First-principles data

Compound; Space group; Method; Magnetic moment per atom [μB per atom]
BaInAlTe₄; I222, no. 23; r2SCAN; 0.00
AgZn2AlTe4; I-4; r²SCAN+rVV10; 0.00
LiMgPdAl; F-43m; r2SCAN; 0.00
Ba₂La₂Se₅; Cmcm, no. 63; r²SCAN+rVV10; 0.00